formula  symmetry  case  theory  remark  result
elpasolite Cs2LiLaCl6  Fm-3m  at 1 GPa  PBEsol+D3(BJ)  -  lowest optical phonon at the zone centre (negative if imaginary) 19.91 cm⁻¹
C1 Ge4 Pb1 Si4  Cm  -  PET-MAD-S 1.6 (machine-learned potential)  -  volume 20.2 Å³/atom
O5 Sn1 W1  Cc  uniaxial strain ∥ [010]: -3%  DFT-PBEsol  -  calculated smallest direct gap 1.671 eV
Cd1 Pb1 S2  R-3m  -  DFT-PBE  -  formation energy -0.53 eV/atom
Hf2 N4 Ti1 Zr1  P2/m  -  PET-OMat-S (machine-learned potential)  -  bulk modulus 244 GPa
C54 titanium digermanide  -  -  DFT-r2SCAN  -  density of states within about 0.2 eV of the Fermi level 0.335 states/eV per atom
As2 Ga2 P3 Sb3  R3m  -  DFT-PBEsol  -  volume 26.6 Å³/atom
WS2 (tungsten disulphide)  P63/mmc  uniaxial strain ∥ [1-100]: +3%  GFN1-xTB (tight binding)  -  energy relative to the unstrained cell 8.676 meV/atom; uniaxial stress, positive in tension 5.279 GPa
Cd1 In4 O8 Zn1  F-43m  +2% biaxial (110) strain at constant perpendicular cell length  DFT-PBEsol  -  mean distance to the nearest neighbour 2.150 Å; shortest distance from Zn to its first shell of neighbours 2.085 Å; longest distance from Zn to its first shell of neighbours 2.116 Å
Cu3 Ni3 Sn2  Amm2  biaxial ε∥ = +0.75%, (001) plane  DFT-PBEsol  -  density of states within about 0.2 eV of the Fermi level 0.517 states/eV per atom; energy relative to the unstrained cell 1.007 meV/atom; mean in-plane stress, positive in tension 1.756 GPa
La2 S1 Se2  P-6m2  biaxial ε∥ = -1.5%, (10-10) plane  GW (G0W0 from PBE)  -  calculated band gap 1.99 eV
Mg1 O2 Sn1  P4mm  pressure: 2 GPa  PBEsol+U+D3(BJ)  -  lowest optical phonon at the zone centre (negative if imaginary) 206.2 cm⁻¹
Au3 Co3 Sn2  P-6m2  biaxial ε∥ = +3%, (0001) plane  DFT-PBE  -  density of states within about 0.2 eV of the Fermi level 1.065 states/eV per atom; spin polarisation near the Fermi level -56.53 %; largest spin moment on one atom 1.164 μB
TaNbN2  P3m1  -2% uniaxial strain along [11-20]  PET-MAD-S 1.6 (machine-learned potential)  -  energy relative to the unstrained cell 5.824 meV/atom; uniaxial stress, positive in tension -9.015 GPa
C6 Si5 Sn1  P3m1  uniaxial strain ∥ [1-100]: -3%  DFT-PBEsol  -  energy relative to the unstrained cell 12.99 meV/atom; uniaxial stress, positive in tension -12.30 GPa
BaSrTi2O6 (BST50)  Amm2  -  rSCAN  doubtful: it includes the strain energy of another functional's geometry  energy relative to the Imm2 order -6.376 meV/atom
Cd1 Mg1 O4 Sn2  P4mm  -  rev-vdW-DF2  -  formation energy -1.51 eV/atom
MoO3  -  sheet, +2.4% biaxial strain in its plane  SevenNet-0 (machine-learned potential)  -  energy relative to the unstrained cell 7.788 meV/atom; mean in-plane stress, positive in tension 2.555 N/m
TiS2 (titanium(IV) sulfide)  -  freestanding sheet  PET-OMAD-S (machine-learned potential)  without LO-TO splitting  highest zone-center phonon frequency 370 cm-1
Cu2 Ni1 Pt1  C2/m  pressure: 4.5 GPa  DFT-PBE  -  lowest optical phonon at the zone centre (negative if imaginary) 110.6 cm⁻¹
Ag1 Mn1 O4 Zr1  Imma  -  PBE+U  -  volume 13.5 Å³/atom
As1 Bi3 Zn6  R-3m  -  DFT-r2SCAN  -  volume 25.2 Å³/atom
As2 Ga1 K2 Na1  Ibam  -  PBE0@PBE  -  calculated band gap 2.29 eV
ZrTaCN  P4/mmm  -  PET-MAD-S 1.6 (machine-learned potential)  -  shear modulus (Hill average) 147.5 GPa; Young's modulus (Hill average) 364.4 GPa; elastic constant C11 386.4 GPa; elastic constant C12 204.5 GPa; elastic constant C13 64.37 GPa; elastic constant C33 632.4 GPa